According to ωB97M-V/SMD//B3LYP-D4, the transition state in the aqueous cleavage of the Ge-H bond of Ge(GeH3)3-H (a cluster model of germanium) by HF2⁻ with NH4⁺ (3 further explicit waters, etchant at 1 mol/L, its parts already together, direct path with no adduct; at this point: Ge-F forms, Ge-H breaks and H transfer) has a Ge-H Wiberg bond order (bond to the leaving group) of 0.34, an intrinsic atomic orbital charge on the central Ge of 0.30 e, an intrinsic atomic orbital charge on the leaving H of -0.23 e and a Ge-F Wiberg bond order (forming bond) of 0.31.